First-principles data

We ran r²SCAN+rVV10 on a Ba-on-Ge substitution in Ge4SeS3 (space group P-1) (atomically ordered alloy, substitution at the 2i Wyckoff site, 3 neighbouring S atoms, average site–S distance 2.44 Å) and found that its distance between Ba and its nearest neighbor S in the 0 charge state is 3.01 Å and its off-center displacement of Ba (charge state 0) is 0.50 Å.